DFT results

Crystal, System, Theory, Remark, Magnitude of the vacuum-level difference across it [V], Thickness between the outermost atomic planes [angstrom]
SnS-type SnSiSeTe monolayer with an upper Si–Se sublayer and a lower Sn–Te sublayer, "lowest of a structure search in a 2×2 supercell, clamped to the polar lattice, symmetry P1", r²SCAN+rVV10, "not checked against measurements; only roughly relaxed, and may have returned to the polar or another known form", 0.67, 3.73